zircon-type ZrSiO4, P_Si–F_O center, charge +1, spin 1/2, about Cs symmetry, nucleus: Zr with 7 O at 2.11 to 2.27 Å and 1 F at 2.23 Å, 3.53 Å from the atom with the most spin by HSE06 hybrid DFT (remark: this charge is never the stable one; the isotropic part is numerically unsure by about 3 MHz; the isotropic part lacks core polarization) → isotropic ⁹¹Zr HFCC -9.78 MHz